DFT results

formula	system	method	remark	principal ²⁹Si hyperfine value (smallest in size) [MHz]	principal ²⁹Si hyperfine value (middle in size) [MHz]	principal ²⁹Si hyperfine value (largest in size) [MHz]
4H-carborundum	vanadium-on-silicon substitution paired with a carbon vacancy, 4H polytype, charge +1, spin 1, on the hexagonal site of C and the hexagonal site of Si, about C3v symmetry, nucleus: Si with 4 C at 1.86 to 1.90 Å, 3.09 Å from the atom with the most spin, mean of 6 alike	HSE06	the isotropic part lacks core polarization	-11.6	-11.7	-13.6